| Crystal | Space group | Functional | Result |
|---|---|---|---|
| AgInZn | No. 156 | DFT-r2SCAN | Im ε_inter at ħω = 3 eV 6.0; Im ε_inter at ħω = 5 eV 2.1 |
| CaLaPtSi3 | Fmmm | DFT-r2SCAN | Im ε_inter at ħω = 3 eV 14; Im ε_inter at ħω = 5 eV 8.0 |
| Ca2Sc4Bi3O2 | I4/mmm | DFT-r2SCAN | Im ε_inter at ħω = 0.5 eV 25; Im ε_inter at ħω = 0.75 eV 13; Im ε_inter at ħω = 1 eV 16; Im ε_inter at ħω = 1.25 eV 7.4; Im ε_inter at ħω = 1.5 eV 5.5; Im ε_inter at ħω = 2 eV 4.6 |
| Ir2Rh3 | No. 11 | DFT-r2SCAN | Im ε_inter at ħω = 0.5 eV 157; Im ε_inter at ħω = 0.75 eV 77; Im ε_inter at ħω = 1 eV 55; Im ε_inter at ħω = 1.25 eV 50; Im ε_inter at ħω = 1.5 eV 48; Im ε_inter at ħω = 2 eV 36 |
| Ge4Rh | No. 152 | DFT-r2SCAN | Im ε_inter at ħω = 0.5 eV 39; Im ε_inter at ħω = 0.75 eV 27; Im ε_inter at ħω = 1 eV 23; Im ε_inter at ħω = 1.25 eV 29; Im ε_inter at ħω = 1.5 eV 39; Im ε_inter at ħω = 2 eV 37 |
| SrRuIn4 | Cmcm | DFT-r2SCAN | Im ε_inter at ħω = 0.5 eV 93; Im ε_inter at ħω = 0.75 eV 59; Im ε_inter at ħω = 1 eV 39; Im ε_inter at ħω = 1.25 eV 28; Im ε_inter at ħω = 1.5 eV 22; Im ε_inter at ħω = 2 eV 18 |
| AgAu2Ca | No. 59 | DFT-r2SCAN | Im ε_inter at ħω = 0.5 eV 29; Im ε_inter at ħω = 0.75 eV 36; Im ε_inter at ħω = 1 eV 49; Im ε_inter at ħω = 1.25 eV 38; Im ε_inter at ħω = 1.5 eV 27; Im ε_inter at ħω = 2 eV 9.9 |
| LiRh3Si2 | No. 164 | DFT-r2SCAN | Im ε_inter at ħω = 0.5 eV 12; Im ε_inter at ħω = 0.75 eV 20; Im ε_inter at ħω = 1 eV 23; Im ε_inter at ħω = 1.25 eV 22; Im ε_inter at ħω = 1.5 eV 19; Im ε_inter at ħω = 2 eV 14 |
| La2Ni3P4 | No. 115 | DFT-r2SCAN | Im ε_inter at ħω = 0.5 eV 36; Im ε_inter at ħω = 0.75 eV 24; Im ε_inter at ħω = 1 eV 17; Im ε_inter at ħω = 1.25 eV 16; Im ε_inter at ħω = 1.5 eV 15; Im ε_inter at ħω = 2 eV 15 |
| Al4AuY5 | No. 123 | DFT-r2SCAN | Im ε_inter at ħω = 0.5 eV 36; Im ε_inter at ħω = 0.75 eV 35; Im ε_inter at ħω = 1 eV 27; Im ε_inter at ħω = 1.25 eV 27; Im ε_inter at ħω = 1.5 eV 33; Im ε_inter at ħω = 2 eV 27 |
| Au4Cu8Ge | No. 25 | DFT-r2SCAN | Im ε_inter at ħω = 0.5 eV 168; Im ε_inter at ħω = 0.75 eV 75; Im ε_inter at ħω = 1 eV 42; Im ε_inter at ħω = 1.25 eV 27; Im ε_inter at ħω = 1.5 eV 15; Im ε_inter at ħω = 2 eV 10 |
| AgAuYZn | No. 216 | DFT-r2SCAN | Im ε_inter at ħω = 3 eV 7.1; Im ε_inter at ħω = 5 eV 6.2 |
| AgNi4Ta | No. 216 | DFT-r2SCAN | Im ε_inter at ħω = 0.5 eV 118; Im ε_inter at ħω = 0.75 eV 85; Im ε_inter at ħω = 1 eV 47; Im ε_inter at ħω = 1.25 eV 49; Im ε_inter at ħω = 1.5 eV 40; Im ε_inter at ħω = 2 eV 20 |
| CaGaPdSn | No. 160 | DFT-r2SCAN | Im ε_inter at ħω = 0.5 eV 36; Im ε_inter at ħω = 0.75 eV 23; Im ε_inter at ħω = 1 eV 21; Im ε_inter at ħω = 1.25 eV 21; Im ε_inter at ħω = 1.5 eV 16; Im ε_inter at ħω = 2 eV 13 |
| Al4Co3Zn | No. 123 | DFT-r2SCAN | Im ε_inter at ħω = 3 eV 13; Im ε_inter at ħω = 5 eV 12 |
| As3PSc4 | No. 65 | DFT-r2SCAN | Im ε_inter at ħω = 3 eV 12; Im ε_inter at ħω = 5 eV 8.5 |